DFT results

2H-tungsten diselenide, Re-for-W substitution, 2H polytype, experimental lattice constants, charge state +1 by r²SCAN (remark: such values missed their lab check, which had only other elements) => mean initial-state Se 3d binding energy shift of 6 atoms at 2.5 Å from the defect centre, relative to the pristine crystal 0.62 eV, mean initial-state W 4f binding energy shift of 6 atoms at 3.3 Å from the defect centre, relative to the pristine crystal 0.46 eV, mean initial-state Se 3d binding energy shift of 3 atoms at 4.1 Å from the defect centre, relative to the pristine crystal 0.36 eV